Simulation summary

Fe5Ag2Pt2Ni [Pmm2]
functional: PBEsol
average nearest-neighbor distance around Ag (CN = 12): 2.700 Å

AuSn [Pnma], (0 0 1) face, film thickness 8.3 Å
functional: PBEsol
calculated band gap: 0.00 eV
experimental value: bulk AuSn (B8_1, P63/mmc): band gap 0 eV (a metal, no gap)

Ti3WRu2, (110) film, about 9 Å thick, with Pt for the outermost Ru
functional: rev-vdW-DF2
near-Fermi-level density of states (DOS, window half-width ≈ 0.2 eV): 1.022 states/eV per atom

CaH4O2BrCl [Cm]
functional: HSE06
median energy of optical transitions: 10.79 eV

Ta2WCN2 [P1], O substituting for N (site 2 of 2), 1 in 12
functional: LDA
remark: doubtful: it includes the strain energy of another functional's geometry
substitutional energy: -0.43 eV

SrCo2GeP [I4mm], Pb substituting for Ge, 1 in 5
functional: BEEF-vdW
remark: doubtful: it includes the strain energy of another functional's geometry
substitutional energy: 1.44 eV

CdO [Pm-3n], (111) surface, 3.6 Å film
functional: r2SCAN
ionization energy: 6.15 eV

ordered LaP0.5As0.5 [P4/mmm], neutral phosphorus self-interstitial (P_i), supercell size: 32 atoms, reference: pure elements
functional: r2SCAN
remark: doubtful: it includes the strain energy of another functional's geometry
formation enthalpy: 1.84 eV